{"formula": "F⁻ attack on the Si-Si bond of SiH3-SiH3 in aqueous solution (silicon cluster model)", "case": "2 further explicit waters, etchant at 1 mol/L, associative path", "xc": "r2SCAN-D4/SMD//B3LYP-D4", "remark": "this method missed its lab check", "Gibbs free energy of the product complex relative to the separated reactants at 25 °C [kJ/mol]": -39.3}
{"formula": "aqueous acid attack by H3O⁺ on cluster-modeled AlN (Al(OH)2(H2O)-NHAl(OH)2(H2O)) with hydrolytic Al-N bond rupture", "case": "3 further explicit waters, etchant at 1 mol/L, hydrolysis", "xc": "DLPNO-CCSD(T)/CBS//B3LYP-D4 plus ωB97M-V/SMD solvation", "remark": "this method missed its lab check; includes the metal's uptake of water; the metal may hold too few waters; forms with a further bridge, which can be much lower, were left out", "Gibbs free energy of the product complex relative to the separated reactants at 25 °C [kJ/mol]": -88.1}
{"formula": "F⁻-assisted hydrolysis of the Si–O bond in Si(OSiH3)3-OH (SiO2 cluster model) in aqueous solution", "case": "3 further explicit waters, etchant at 1 mol/L, associative path", "xc": "ωB97M-V/C-PCM//B3LYP-D4", "remark": "this method missed its lab check", "Gibbs free energy of the product complex relative to the separated reactants at 25 °C [kJ/mol]": 21.6}
{"formula": "aqueous cleavage of the Si-O bond of Si-OH at a corner of the cage Si4O6, whose other corners bear H (a cluster model of SiO2) by water", "case": "3 further explicit waters, in pure water, associative path", "xc": "ωB97M-V/C-PCM//B3LYP-D4", "remark": "this method missed its lab check", "Gibbs free energy of the product complex relative to the separated reactants at 25 °C [kJ/mol]": 16.4}
{"formula": "the aqueous cleavage of the Si-N bond of Si(OH)3-NHSi(OH)3 (a cluster model of silicon nitride) by water (helped by NH3)", "case": "3 further explicit waters, etchant at 1 mol/L, associative path", "xc": "PBE0-D3(BJ)/SMD//B3LYP-D4", "remark": "this method missed its lab check", "Gibbs free energy of the product complex relative to the separated reactants at 25 °C [kJ/mol]": -25.0}
{"formula": "aqueous-phase reaction of F⁻ with Si(SiH3)(OH)2-SiH3 (Si cluster model) that breaks the Si-Si bond", "case": "no further explicit waters, etchant at 1 mol/L, associative path", "xc": "r2SCAN-D4/SMD//B3LYP-D4", "remark": "this method missed its lab check; with so few waters the separated reactants lie too high, so the etchant seems too reactive", "Gibbs free energy of the product complex relative to the separated reactants at 25 °C [kJ/mol]": -145.9}
{"formula": "aqueous cleavage of the Zn-O bond of Zn(OH)(H2O)2-OGa(OH)2(H2O) (a cluster model of an oxide of In, Ga, Zn or Sn, such as IGZO or ITO) by acid hydrolysis with H3O⁺", "case": "3 further explicit waters, etchant at 1 mol/L, hydrolysis", "xc": "LC-ωPBE-D3(BJ)/SMD//B3LYP-D4", "remark": "this method missed its lab check; includes the metal's uptake of water; the metal may hold too few waters; forms with a further bridge, which can be much lower, were left out", "Gibbs free energy of the product complex relative to the separated reactants at 25 °C [kJ/mol]": -33.4}
{"formula": "H3PO4-aided aqueous reaction of water with the SiO2 model cluster SiF3-OSiH3 that breaks the Si–O bond", "case": "3 further explicit waters, etchant at 1 mol/L, associative path", "xc": "ωB97M-V/SMD//B3LYP-D4", "remark": "this method missed its lab check", "Gibbs free energy of the product complex relative to the separated reactants at 25 °C [kJ/mol]": 27.2}
{"formula": "HF cleavage of the Si-O bond in Si(CH2OH)(OH)2-OSiH3, a cluster model of a low-k film or silane monolayer, in aqueous solution", "case": "3 further explicit waters, etchant at 1 mol/L, associative path", "xc": "r2SCAN-D4/SMD//B3LYP-D4", "remark": "this method missed its lab check", "Gibbs free energy of the product complex relative to the separated reactants at 25 °C [kJ/mol]": 6.4}
{"formula": "aqueous-phase oxidation of GeH(OH)2-SiH3 (a model cluster for SiGe) with H2SO5 at the Ge-Si bond", "case": "3 further explicit waters, etchant at 1 mol/L, its parts already together, multistep oxidation", "xc": "r2SCAN-D4/SMD//B3LYP-D4", "remark": "this method missed its lab check", "Gibbs free energy of the product complex relative to the separated reactants at 25 °C [kJ/mol]": -443.0}
{"formula": "the aqueous cleavage of the Ge-Si bond of Ge(SiH3)(OH)F-SiH3 (a cluster model of SiGe) by OH⁻", "case": "3 further explicit waters, etchant at 1 mol/L, associative path", "xc": "PBE0-D3(BJ)/SMD//B3LYP-D4", "remark": "this method missed its lab check", "Gibbs free energy of the product complex relative to the separated reactants at 25 °C [kJ/mol]": -28.5}
{"formula": "aqueous-phase Ge–O bond breaking by the HF2⁻ anion in germanium silicate modeled by the GeF3-OSi(OH)3 cluster", "case": "3 further explicit waters, etchant at 1 mol/L, associative path", "xc": "LC-ωPBE-D3(BJ)/SMD//B3LYP-D4", "remark": "this method missed its lab check", "Gibbs free energy of the product complex relative to the separated reactants at 25 °C [kJ/mol]": -86.3}
{"formula": "the aqueous cleavage of the Si-Sb bond of Si(OH)3-SbH2 (a cluster model of antimony-doped silicon) by HF", "case": "3 further explicit waters, etchant at 1 mol/L, associative path", "xc": "ωB97M-V/SMD//B3LYP-D4", "remark": "this method missed its lab check", "Gibbs free energy of the product complex relative to the separated reactants at 25 °C [kJ/mol]": -92.4}
{"formula": "reaction of HfF3-NHHf(OH)3 (a model cluster for the oxidized hafnium nitride surface) with H2O2 in water that breaks the Hf–N bond without O–O cleavage", "case": "3 further explicit waters, etchant at 1 mol/L, a path on which the metal first binds the new group", "xc": "r2SCAN-D4/SMD//B3LYP-D4", "remark": "this method missed its lab check; includes the metal's uptake of water; the metal may hold too few waters; forms with a further bridge, which can be much lower, were left out", "Gibbs free energy of the product complex relative to the separated reactants at 25 °C [kJ/mol]": -262.9}
{"formula": "hydrolytic cleavage of the silicon–oxygen bond of the SiO2 model compound SiF3-OSiH3 by H2O in an aqueous medium", "case": "no further explicit waters, etchant at 1 mol/L, associative path", "xc": "ωB97M-V/SMD//B3LYP-D4", "remark": "this method missed its lab check", "Gibbs free energy of the product complex relative to the separated reactants at 25 °C [kJ/mol]": 21.3}
{"formula": "the aqueous cleavage of the Si-P bond of Si(OH)3-PH2 (a cluster model of phosphorus-doped silicon) by water", "case": "3 further explicit waters, in pure water, associative path", "xc": "LC-ωPBE-D3(BJ)/SMD//B3LYP-D4", "remark": "this method missed its lab check", "Gibbs free energy of the product complex relative to the separated reactants at 25 °C [kJ/mol]": -64.4}
{"formula": "the aqueous cleavage of the Ga-As bond of Ga(OH)2(H2O)-AsH2 (a cluster model of GaAs) by H3PO4", "case": "3 further explicit waters, etchant at 1 mol/L, a path on which the metal first binds the new group", "xc": "PBE0-D3(BJ)/SMD//B3LYP-D4", "remark": "this method missed its lab check; includes the metal's uptake of water; the metal may hold too few waters", "Gibbs free energy of the product complex relative to the separated reactants at 25 °C [kJ/mol]": -2.3}
{"formula": "the aqueous cleavage of the Si-Ge bond of Si(OH)3-GeH3 (a cluster model of SiGe) by NH2O⁻", "case": "3 further explicit waters, etchant at 1 mol/L, associative path", "xc": "ωB97M-V/SMD//B3LYP-D4", "remark": "this method missed its lab check", "Gibbs free energy of the product complex relative to the separated reactants at 25 °C [kJ/mol]": -108.1}
{"formula": "aqueous cleavage of the Si-As bond of SiH2(OH)-AsH2 (a cluster model of arsenic-doped silicon) by water (helped by NH3)", "case": "3 further explicit waters, etchant at 1 mol/L, associative path", "xc": "ωB97M-V/SMD//B3LYP-D4", "remark": "this method missed its lab check", "Gibbs free energy of the product complex relative to the separated reactants at 25 °C [kJ/mol]": -43.7}
{"formula": "Si-Si bond cleavage in Si(NH2)3-SiH3 by OH⁻ in aqueous solution (Si-rich SiN_x cluster model)", "case": "3 further explicit waters, etchant at 1 mol/L, associative path", "xc": "DLPNO-CCSD(T)/CBS//B3LYP-D4 plus ωB97M-V/SMD solvation", "remark": "this method missed its lab check", "Gibbs free energy of the product complex relative to the separated reactants at 25 °C [kJ/mol]": -98.0}
{"formula": "breaking of the Si-O bond in a cluster model of SiO2, Si(OSiH3)F2-OSiH3, on reaction with F⁻ in the aqueous phase", "case": "2 further explicit waters, etchant at 1 mol/L, associative path", "xc": "ωB97M-V/C-PCM//B3LYP-D4", "remark": "this method missed its lab check", "Gibbs free energy of the product complex relative to the separated reactants at 25 °C [kJ/mol]": -17.1}
{"formula": "hydrolytic Si–O cleavage facilitated by aqueous H2PO4⁻ in a SiF3-OSiH3 cluster representing SiO2", "case": "3 further explicit waters, etchant at 1 mol/L, associative path", "xc": "ωB97M-V/SMD//B3LYP-D4", "remark": "this method missed its lab check", "Gibbs free energy of the product complex relative to the separated reactants at 25 °C [kJ/mol]": -2.1}
{"formula": "the aqueous cleavage of the Si-Si bond of SiH(SiH3)2-SiH3 (a cluster model of silicon) by OH⁻", "case": "no further explicit waters, etchant at 1 mol/L, associative path", "xc": "r2SCAN-D4/SMD//B3LYP-D4", "remark": "this method missed its lab check; with so few waters the separated reactants lie too high, so the etchant seems too reactive", "Gibbs free energy of the product complex relative to the separated reactants at 25 °C [kJ/mol]": -80.5}
{"formula": "breaking of the Zr-O bond in a cluster model of ZrO2, ZrF3-OZr(OH)3, on reaction with H3PO4 in the aqueous phase", "case": "3 further explicit waters, etchant at 1 mol/L, a path on which the metal first binds the new group", "xc": "PBE0-D3(BJ)/SMD//B3LYP-D4", "remark": "this method missed its lab check; includes the metal's uptake of water; the metal may hold too few waters; forms with a further bridge, which can be much lower, were left out", "Gibbs free energy of the product complex relative to the separated reactants at 25 °C [kJ/mol]": -85.0}